* FePd2Pt2 (Cm): GGA-PBEsol mixing energy relative to FePt4 and FePd4 in the I4/m structure -11.61 meV/atom, polycrystalline Poisson's ratio ν (Hill average) 0.346, polycrystalline P-wave velocity 4.641 km s⁻¹, polycrystalline shear wave velocity 2.251 km s⁻¹, Debye temperature from elastic constants 310.4 K